Calculated properties

Task: estimate the r²SCAN+rVV10 result for I4/mcm CoSn2(110) on Pnma MoO3(100).
Answer: smallest cross-interface atomic separation 1.89 Å and interface dipole (ID) -2.15 eV

Q: What does r²SCAN with HSE06 band edges give for the 3C-SiC (100)–AgZn interface (remark: this method failed its lab check)?
A: The n-SBH is 0.33 eV and the p-SBH is 1.89 eV.

Q: What does r²SCAN with HSE06 band edges give for Ta3Ba on amorphous SiO2 (remark: a learned potential made the glass; doubtful)?
A: The p-SBH is 6.224 eV.

Q: What does r²SCAN+rVV10 give for Cmcm NbB(010) on F-43m SiGe(110) (remark: this method failed a lab check: work of separation)?
A: The ideal work of separation (W_sep) is 4.00 J/m².

Task: estimate the r²SCAN result for NbO on AlN(10-10).
Answer: areal energy density of the interface -1.58 J/m²

Task: estimate the r²SCAN+rVV10 result for I-42d cadmium tin arsenide (100) on top of F-43m zinc telluride (100), coincidence cell 2.
Answer: ideal work of adhesion 1.25 J/m², min. cross-interface atomic distance 2.42 Å and interfacial dipole step Δ_dip -0.22 eV

Task: estimate the a dielectric-dependent hybrid + SOC result for the interface of Ba0.5Pb0.5TiO3 with K0.5Ag0.5NbO3 (substrate: K0.5Ag0.5NbO3(001)) (remark: this method failed a lab check: barrier for electrons).
Answer: conduction band lineup (second layer measured from the first layer) -0.376 eV

Q: What does r²SCAN+rVV10 give for monolayer Bi2Te3 on Cu(111)?
A: The ideal work of separation (unrelaxed) is 1.144 J/m², the vertical distance between the monolayer and the surface is 2.292 Å, the work function Φ of the contact is 4.942 eV and the VL shift on addition of the two-dimensional layer is -0.629 eV.

Task: estimate the r²SCAN result for crystalline trinickel aluminide/a-Al2O3 (remark: a learned potential made the glass).
Answer: work function of the metal surface exposed by separating the interface 4.801 eV and work of separation W_sep without relaxation 1.617 J/m²

Task: estimate the r²SCAN+rVV10 with HSE06 band edges result for the P3_121 selenium (10-10)/P4_2/mnm germanium dioxide (101) interface.
Answer: valence band lineup (film measured from the substrate) 2.27 eV and conduction band lineup (film measured from the substrate) 0.10 eV

Q: What does r²SCAN+rVV10 give for P4/nmm NaMgAs (001) on top of P6_3mc beryllium oxide (10-10)?
A: The ideal work of separation (W_sep) is 0.81 J/m², the smallest cross-interface atomic separation is 2.19 Å and the interface dipole (ID) is -1.22 eV.

Task: estimate the r²SCAN+rVV10 result for F-43m GaP(110) on Amm2 BaTiO3(010).
Answer: ideal work of separation (W_sep) 1.24 J/m², smallest cross-interface atomic separation 1.97 Å and interface dipole (ID) 2.12 eV

Q: What does r²SCAN+rVV10 with HSE06 band edges give for the P6_3/m silicon nitride (10-10)/F-43m boron arsenide (110) interface?
A: The valence band lineup (film measured from the substrate) is -1.16 eV and the conduction band lineup (film measured from the substrate) is 2.88 eV.

Task: estimate the r²SCAN result for CoZr on amorphous SiO2 (remark: a learned potential made the glass).
Answer: effective workfunction Φ_eff 3.425 eV and work function of the metal surface exposed by separating the interface 3.179 eV

Task: estimate the r²SCAN+rVV10 result for Cmcm Fe3Al2Si4 (001) on top of R3m molybdenum disulfide (0001) (remark: this method failed a lab check: work of separation).
Answer: ideal work of separation (W_sep) 1.38 J/m²

Q: What does r²SCAN with HSE06 band edges give for Be on AlAs(110) (remark: this method failed a lab check: a barrier's change between two contacts on one III–V crystal; this method failed a lab check: a barrier's change between two nitrides or other such compounds on Si or Ge)?
A: The n-SBH is 0.64 eV and the p-SBH is 1.35 eV.

Q: What does r²SCAN+rVV10 give for monolayer GaTe on Td-MoTe2?
A: The ideal work of separation (unrelaxed) is 0.225 J/m², the vertical distance between the monolayer and the surface is 3.643 Å, the work function Φ of the contact is 4.821 eV and the VL shift on addition of the two-dimensional layer is -0.063 eV.

Q: What does r²SCAN+rVV10 with HSE06 band edges give for spinel-structured magnesium gallate (001) covered by tin (100)?
A: The n-SBH is 1.53 eV.

Q: What does dielectric-dependent PBE0 give for amorphous Zr0.7Tm0.3O1.85 on 4H-SiC (remark: a learned potential made the glass; 4f levels left out)?
A: The calculated gate dielectric bandgap is 5.722 eV.

Q: What does r²SCAN+rVV10 give for Fm-3m rubidium hexachlorostannate (110) on top of Pm-3m Ca3BiN (110)?
A: The ideal work of separation (W_sep) is 1.31 J/m², the smallest cross-interface atomic separation is 2.69 Å and the interface dipole (ID) is 2.73 eV.

Q: What does r²SCAN give for Si→Ge substitution at the Ti5Si3(10-11)/Si(001) junction interface (1.69×10¹⁴ cm⁻²) (remark: an idealized interface; this method failed its lab check)?
A: The n-type Schottky barrier height is 0.10 eV and the Schottky barrier height for holes is 0.68 eV.

Q: What does r²SCAN with HSE06 band edges give for the InGaP2 (110)–zirconium trialuminide interface (remark: this method failed its lab check)?
A: The n-SBH is 0.76 eV and the p-SBH is 0.97 eV.

Task: estimate the r²SCAN+rVV10 result for I4/mmm Rb2HgO2 (001) on top of P-3m1 lanthanum oxide (0001).
Answer: ideal work of separation (W_sep) 0.25 J/m², smallest cross-interface atomic separation 3.02 Å and interface dipole (ID) -0.67 eV

Task: estimate the HSE06 + SOC result for the interface of Al0.75Ga0.25N with Al0.5625Ga0.4375N (substrate: AlN(0001)) (remark: this method failed a lab check: barrier for holes).
Answer: valence band lineup (first layer measured from the second layer) -0.232 eV